Calculated properties

G0W0 with spin-orbit coupling run on Cs2HgSnTe4 (space group I-42m) finished: computed band gap = 1.49 eV
HSE06+D3 run on AlBS3 (space group Cmc2_1) finished: computed band gap = 1.62 eV